DFT results

DFT (LDA) gives the perovskite compound CaHfO3 ((001) epitaxial film at a biaxial misfit strain of +2%, P21/m phase) (remark: not checked against measurements) a strain energy relative to the stress-free cell of 55.8 meV per formula unit and a mean in-plane stress (positive if tensile) of 7.0 GPa.
scalar-relativistic MP2 gives an isolated pair of neutral Ir and Au atoms (lowest electronic state found, head-on collision, by centre-of-mass energy) (remark: not checked against measurements) a distance of closest approach (at 300 eV) of 1.023 Å.
r²SCAN ΔSCF gives an O atom (neighbours Zn at 1.90 Å (which has 4 O), Zn at 2.01 Å (4 O), In at 2.17 Å (5 O), In at 2.25 Å (5 O); 2.56 Å from the defect) at an O vacancy holding two H (charge 0; as two H on metals; the missing O was bonded to 1 In, 1 Ga and 2 Zn; nearest metals In at 1.9 Å, Ga at 2.0 Å, Zn at 2.1 Å, Zn at 2.2 Å and Zn at 3.6 Å) in a-In–Ga–Zn–O with cation ratio In:Ga:Zn = 2:1:1 (remark: not checked against measurements; a learned potential made the glass) a core-level O 1s binding-energy shift (relative to its element's mean in the defect-free film) of 0.12 eV.
DFT-r2SCAN gives a Si-on-Hf antisite defect (Si_Hf) in HfSiO4 (space group I4_1/amd) (q = -2) a Bader charge of O (one atom 3.7 Å from the defect's centre) of -1.48 e, a Bader charge of Hf (one atom 3.8 Å from the defect's centre) of 2.72 e and a Bader charge of Si (one atom 4.0 Å from the defect's centre) of 3.18 e.
DFT-PBEsol gives rutile TiO2 with 2 Ga for Ti and 1 O vacancy in 24 formula units (lowest arrangement found, stress-free, space group Amm2) (remark: not checked against measurements; its symmetry isn't settled) a lowest zone-center optical phonon (71-atom cell, no LO-TO splitting) of 7 cm-1 and a highest zone-center optical phonon (71-atom cell, no LO-TO splitting) of 862 cm-1.
rev-vdW-DF2//r²SCAN+rVV10 predicts that the etch step (*Si)2(*SiF)SiF + HF(g) → (*Si)(*SiF)SiF2 + *SiH (HF breaking the Si-Si back bond; biaxially strained by -2%) on Si(100)-(2×1), with one F on each dimer atom (1.14 nm² cell) (remark: not checked against measurements) has an adsorption energy before reaction (negative if bound) of -0.34 eV and a reaction energy (from the separated reactants to the product) of -0.60 eV.
ωB97M-V//ωB97X-D3(BJ) gives the gas-phase dissociation ReO2(OH)⁺ → ReO(OH) + O⁺ (remark: not checked against measurements) a dissociation energy at 0 K of 10.95 eV.
DFT-r2SCAN predicts that an O atom (bonded to 1 Ga and 3 Zn; 2.85 Å from the defect) at an O vacancy holding two H (charge +2; as one H on metal and a hydroxyl; the missing O was bonded to 2 Ga and 1 Zn; nearest metals Ga at 1.4 Å, Zn at 1.9 Å, Ga at 2.3 Å, Zn at 3.6 Å and Zn at 3.6 Å) in a-GaZnO (Ga:Zn = 1:5) (remark: such values missed their lab check; a learned potential made the glass; includes a lasting rearrangement of the glass) has a quadrupole coupling C_Q of ¹⁷O of 3.82 MHz and a field-gradient asymmetry η of 0.10.